| formula | space group | case | method | mean electron effective mass [m_e] |
|---|---|---|---|---|
| InSbF6 | R-3, No. 148 | lattice parameters set to InAsF6 values | AM05 | 0.89 |